free-standing (101) slab of tetragonal (P42/nmc) Hf0.5Zr0.5O2 with 6 cation layers, indexed on a 3.6 × 3.6 × 5.2 Å cell, Hf and Zr in alternate planes, bare, doped with 2 N for O and 1 O vacancy per 45 Å² cell, dopants in the outermost cation layer by r²SCAN+rVV10 (remark: not checked against measurements; the doped film is only metastable) → nitrogen incorporation energy with uptake of NH3 and release of H2O 2.663 eV per N, ΔE_vac(doped) − ΔE_vac(undoped) with ΔE_vac taken as dopant-side face minus far face 0.22 eV
polar o-phase (Pca21) HfO2 (001) film with 6 layers of metal ions and vacuum on both sides, polar axis c, 1×2 cell, with 2 × (OH⁻ added on the positive face and H⁺ added on the negative face), doped with 1 N for O and 1 F for O per 52 Å² cell, dopants in the middle layers by PBEsol on r²SCAN+rVV10 geometries (remark: not checked against measurements) → solution energy (taking up HF and NH3 and giving off H2O) 1.691 eV per N